First-principles data

r2SCAN run on tetragonal GeO2, substitutional platinum impurity at the germanium site (Pt(Ge)), net charge 0 e (remark: such values missed their lab check) finished: mean O 1s BE shift vs. defect-free bulk in the initial-state approximation (4 atoms 2.0 Å from the defect centre, lower-valued of 2 groups at this distance) = 0.21 eV, average initial-state O 1s core-level shift (CLS, binding-energy scale) from pristine bulk for 2 atoms in the shell 2.0 Å from the defect center, higher in value of the shell's 2 environments = 0.35 eV, initial-state contribution to the Ge 2p XPS binding-energy shift from the pristine crystal, averaged over 2 atoms 2.9 Å from the defect centre = -0.13 eV, initial-state contribution to the O 1s XPS binding-energy shift from the pristine crystal, averaged over 4 atoms 3.3 Å from the defect centre = 0.03 eV, initial-state contribution to the Ge 2p XPS binding-energy shift from the pristine crystal, averaged over 3 atoms 3.4 Å from the defect centre = -0.02 eV
r2SCAN run on α-Al2O3 (space group R-3c), interstitial Ir, charge +3 (remark: such values missed their lab check; metastable, as the same atoms form a lower defect) finished: initial-state contribution to the O 1s XPS binding-energy shift from the pristine crystal, averaged over 3 atoms 1.7 Å from the defect centre = 2.45 eV, initial-state contribution to the O 1s XPS binding-energy shift from the pristine crystal, averaged over 3 atoms 2.7 Å from the defect centre = 2.06 eV, initial-state contribution to the O 1s XPS binding-energy shift from the pristine crystal, averaged over 3 atoms 2.8 Å from the defect centre = 1.94 eV
r2SCAN run on hexagonal La2O3 (space group P-3m1), yttrium–oxygen complex (Y(La)–O(i)), charge q = 0, host site O (CN 6, d(O–La) = 2.73 Å) (remark: such values missed their lab check) finished: initial-state O 1s core-level binding energy shift relative to the pristine crystal for an atom 4.9 Å from the defect center = 0.06 eV
r2SCAN run on hafnon (HfSiO4), phosphorus–vacancy complex (P(Si)–Vac(O)), net charge +1 e (remark: such values missed their lab check) finished: initial-state O 1s core-level binding energy shift relative to the pristine crystal for an atom 1.8 Å from the defect center = 0.92 eV, initial-state contribution to the O 1s XPS binding-energy shift from the pristine crystal, averaged over 2 atoms 2.1 Å from the defect centre = 0.75 eV, initial-state contribution to the O 1s XPS binding-energy shift from the pristine crystal, averaged over 2 atoms 2.9 Å from the defect centre = 0.36 eV, mean O 1s BE shift vs. defect-free bulk in the initial-state approximation (2 atoms 3.0 Å from the defect centre, lower-valued of 2 groups at this distance) = 0.43 eV, initial-state O 1s core-level shift (CLS, binding-energy scale) from pristine bulk for one atom in the shell 3.0 Å from the defect center, higher in value of the shell's 2 site classes = 0.63 eV, initial-state Si 2p core-level binding energy shift relative to the pristine crystal for an atom 3.3 Å from the defect center = 0.32 eV
r2SCAN run on monoclinic ZrO2 (space group P21/c), hafnium–hydrogen complex (Hf(Zr)–H(i)), net charge +1 e (remark: such values missed their lab check) finished: initial-state O 1s core-level binding energy shift relative to the pristine crystal for an atom 3.0 Å from the defect center = 0.21 eV, initial-state ΔE_B(O 1s), defective minus perfect crystal, for a single atom 3.1 Å from the defect centre (lower signed value of 2 site types there) = 0.14 eV, initial-state O 1s core-level shift (CLS, binding-energy scale) from pristine bulk for one atom in the shell 3.1 Å from the defect center, higher in value of the shell's 2 site classes = 0.28 eV, initial-state O 1s core-level binding energy shift relative to the pristine crystal for an atom 3.5 Å from the defect center = 0.16 eV, initial-state contribution to the O 1s XPS binding-energy shift from the pristine crystal, averaged over 2 atoms 3.6 Å from the defect centre = 0.23 eV, initial-state O 1s core-level binding energy shift relative to the pristine crystal for an atom 4.5 Å from the defect center = 0.25 eV
r2SCAN run on monoclinic HfO2 (space group P21/c), aluminum–lithium complex (Al(Hf)–Li(i)), net charge 0 e (remark: such values missed their lab check) finished: initial-state contribution to the O 1s XPS binding-energy shift from the pristine crystal, averaged over 2 atoms 1.6 Å from the defect centre = -0.11 eV, initial-state O 1s core-level binding energy shift relative to the pristine crystal for an atom 1.8 Å from the defect center = -0.25 eV, O 1s E_B(defective) − E_B(pristine), initial state only, single atom, 3rd highest value of 3 kinds of site at 2.7 Å from the defect centre = -0.70 eV, initial-state O 1s core-level binding energy shift relative to the pristine crystal for an atom 2.7 Å from the defect center (2nd highest value among 3 inequivalent site types at that distance) = -0.11 eV, initial-state ΔE_B(O 1s), defective minus perfect crystal, for a single atom 2.7 Å from the defect centre (highest signed value of 3 site types there) = -0.03 eV, initial-state ΔE_B(O 1s), defective minus perfect crystal, for a single atom 2.8 Å from the defect centre (lower signed value of 2 site types there) = -0.16 eV
r2SCAN run on C-type Y2O3, calcium–vacancy complex (Ca(Y)–Vac(O)), charge q = -1, host site Y (CN 6, d(Y–O) = 2.28 Å) (remark: such values missed their lab check) finished: initial-state contribution to the O 1s XPS binding-energy shift from the pristine crystal, averaged over 2 atoms 2.4 Å from the defect centre = -0.48 eV, initial-state contribution to the O 1s XPS binding-energy shift from the pristine crystal, averaged over 2 atoms 2.8 Å from the defect centre = -0.55 eV, initial-state ΔE_B(O 1s), defective minus perfect crystal, for a single atom 3.5 Å from the defect centre (lower signed value of 2 site types there) = -0.51 eV, initial-state O 1s core-level shift (CLS, binding-energy scale) from pristine bulk for one atom in the shell 3.5 Å from the defect center, higher in value of the shell's 2 site classes = -0.23 eV, initial-state O 1s core-level binding energy shift relative to the pristine crystal for an atom 3.6 Å from the defect center = -0.24 eV, initial-state O 1s core-level binding energy shift relative to the pristine crystal for an atom 3.7 Å from the defect center = -0.22 eV
r2SCAN run on alpha-quartz SiO2 (space group P3221), Ga on Si's site next to interstitial Na, charge 0 (remark: such values missed their lab check) finished: initial-state O 1s core-level binding energy shift relative to the pristine crystal for an atom 3.3 Å from the defect center = 0.19 eV, initial-state O 1s core-level binding energy shift relative to the pristine crystal for an atom 3.4 Å from the defect center = 0.60 eV, initial-state ΔE_B(O 1s), defective minus perfect crystal, for a single atom 3.5 Å from the defect centre (lower signed value of 2 site types there) = 0.46 eV, initial-state O 1s core-level shift (CLS, binding-energy scale) from pristine bulk for one atom in the shell 3.5 Å from the defect center, higher in value of the shell's 2 site classes = 0.64 eV, initial-state Si 2p core-level binding energy shift relative to the pristine crystal for an atom 3.5 Å from the defect center = -0.55 eV, initial-state Si 2p core-level binding energy shift relative to the pristine crystal for an atom 3.9 Å from the defect center = -0.54 eV
r2SCAN run on ordered Hf0.5Zr0.5O2 (space group Pc), titanium–hydrogen complex (Ti(Hf)–H(i)), polar orthorhombic, layer-by-layer Hf/Zr ordering on (001), defect charge +1 (remark: such values missed their lab check) finished: initial-state O 1s core-level binding energy shift relative to the pristine crystal for an atom 3.0 Å from the defect center = 0.47 eV, initial-state O 1s core-level binding energy shift relative to the pristine crystal for an atom 3.1 Å from the defect center = 0.26 eV, initial-state O 1s core-level binding energy shift relative to the pristine crystal for an atom 3.3 Å from the defect center = 0.12 eV, initial-state ΔE_B(O 1s), defective minus perfect crystal, for a single atom 3.6 Å from the defect centre (lower signed value of 2 site types there) = 0.13 eV, initial-state O 1s core-level shift (CLS, binding-energy scale) from pristine bulk for one atom in the shell 3.6 Å from the defect center, higher in value of the shell's 2 site classes = 0.22 eV, initial-state O 1s core-level binding energy shift relative to the pristine crystal for an atom 4.8 Å from the defect center = 0.24 eV
r2SCAN run on wurtzite BeO, fluorine–hydrogen complex (F(O)–H(i)), net charge -2 e (remark: such values missed their lab check) finished: initial-state ΔE_B(O 1s), defective minus perfect crystal, for a single atom 2.1 Å from the defect centre (lower signed value of 2 site types there) = -2.02 eV, initial-state O 1s core-level shift (CLS, binding-energy scale) from pristine bulk for one atom in the shell 2.1 Å from the defect center, higher in value of the shell's 2 site classes = -1.95 eV, initial-state contribution to the O 1s XPS binding-energy shift from the pristine crystal, averaged over 2 atoms 2.6 Å from the defect centre = -1.76 eV, initial-state contribution to the O 1s XPS binding-energy shift from the pristine crystal, averaged over 2 atoms 2.9 Å from the defect centre = -1.23 eV, initial-state O 1s core-level binding energy shift relative to the pristine crystal for an atom 3.0 Å from the defect center = -1.29 eV, initial-state O 1s core-level binding energy shift relative to the pristine crystal for an atom 3.4 Å from the defect center = -1.54 eV
r2SCAN run on monoclinic Ga2O3, tin–hydrogen complex (Sn(Ga)–H(i)), charge state 0, at the Ga site coordinated by 6 O at 1.94–2.07 Å (remark: such values missed their lab check) finished: initial-state contribution to the O 1s XPS binding-energy shift from the pristine crystal, averaged over 2 atoms 1.7 Å from the defect centre = 0.09 eV, initial-state O 1s core-level binding energy shift relative to the pristine crystal for an atom 2.5 Å from the defect center = 0.38 eV, initial-state ΔE_B(O 1s), defective minus perfect crystal, for a single atom 2.6 Å from the defect centre (lower signed value of 2 site types there) = -0.66 eV, initial-state O 1s core-level shift (CLS, binding-energy scale) from pristine bulk for one atom in the shell 2.6 Å from the defect center, higher in value of the shell's 2 site classes = 0.45 eV, initial-state O 1s core-level binding energy shift relative to the pristine crystal for an atom 2.8 Å from the defect center = -0.13 eV, initial-state contribution to the O 1s XPS binding-energy shift from the pristine crystal, averaged over 2 atoms 3.2 Å from the defect centre = 0.32 eV
r2SCAN run on rhombohedral LaAlO3 (space group R-3c), Mg on Al's site next to a vacancy of Al, charge -2 (remark: such values missed their lab check) finished: initial-state O 1s core-level binding energy shift relative to the pristine crystal for an atom 1.0 Å from the defect center = 1.80 eV, mean O 1s BE shift vs. defect-free bulk in the initial-state approximation (2 atoms 2.5 Å from the defect centre, lower-valued of 2 groups at this distance) = -0.33 eV, initial-state O 1s core-level shift (CLS, binding-energy scale) from pristine bulk for one atom in the shell 2.5 Å from the defect center, higher in value of the shell's 2 site classes = 2.18 eV, O 1s E_B(defective) − E_B(pristine), initial state only, single atom, 3rd highest value of 3 kinds of site at 2.7 Å from the defect centre = -1.07 eV, initial-state O 1s core-level binding energy shift relative to the pristine crystal for an atom 2.7 Å from the defect center (2nd highest value among 3 inequivalent site types at that distance) = -0.86 eV, initial-state ΔE_B(O 1s), defective minus perfect crystal, for a single atom 2.7 Å from the defect centre (highest signed value of 3 site types there) = -0.30 eV
r2SCAN run on zircon (ZrSiO4), fluorine–nitrogen complex (F(O)–N(O)), net charge 0 e (remark: such values missed their lab check) finished: initial-state O 1s core-level binding energy shift relative to the pristine crystal for an atom 2.4 Å from the defect center = 0.08 eV, initial-state O 1s core-level binding energy shift relative to the pristine crystal for an atom 2.5 Å from the defect center = 0.08 eV, initial-state contribution to the O 1s XPS binding-energy shift from the pristine crystal, averaged over 2 atoms 2.6 Å from the defect centre = -0.03 eV, initial-state O 1s core-level binding energy shift relative to the pristine crystal for an atom 3.1 Å from the defect center = 0.04 eV, initial-state O 1s core-level binding energy shift relative to the pristine crystal for an atom 3.3 Å from the defect center = -0.02 eV, initial-state contribution to the O 1s XPS binding-energy shift from the pristine crystal, averaged over 2 atoms 3.8 Å from the defect centre = 0.09 eV
r2SCAN run on wurtzite ZnO (space group P63mc), copper–gallium complex (Cu(Zn)–Ga(Zn)), net charge 0 e (remark: such values missed their lab check) finished: initial-state O 1s core-level binding energy shift relative to the pristine crystal for an atom 3.5 Å from the defect center = 0.57 eV